Simulation summary

PET-OMAD-S (machine-learned potential) run on Ca₂Mg₄SbBi₃ in P3m1 finished: minimum optical phonon frequency ω_min at the Γ point (imaginary modes negative) = 41.36 cm^-1
MACE-MPA-0 (machine-learned potential) run on CrMoN2 in R-3m (remark: not the ground state; doubtful: it relaxed to a cell whose proportions differ from the given one's by over 8%) finished: minimum optical phonon frequency ω_min at the Γ point (imaginary modes negative) = -77.76 cm^-1
SevenNet-0 (machine-learned potential) run on SnSi9 in I-4, on the lattice of GeSi9 finished: minimum optical phonon frequency ω_min at the Γ point (imaginary modes negative) = 114.7 cm^-1
SevenNet-l3i5 (machine-learned potential) run on TaNb2SbO10 in P4mm finished: minimum optical phonon frequency ω_min at the Γ point (imaginary modes negative) = -176.1 cm^-1